Calculated properties

formula & case & theory & remark & calculated mean energy of the second-lowest Ti d level in the gap (above the valence band edge) [eV] & calculated bottom of the second-lowest Ti d level in the gap (above the valence band edge) [eV] & calculated top of the second-lowest Ti d level in the gap (above the valence band edge) [eV] & filling of the second-lowest Ti d level in the gap [%] & share on Ti of the second-lowest Ti d level in the gap [%] \\
\hline
4H-SiC (P63mc) with Ti on 2.78% of the C sites (1.3×10²¹ cm⁻³) & periodic array of neutral dopants, site beside 4 Si (quasi-cubic), at the undoped r2SCAN lattice, site symmetry m, no spin-orbit coupling & LAK on r2SCAN geometries & not checked against measurements & 2.02 & 1.82 & 2.13 & 100 & 48 \\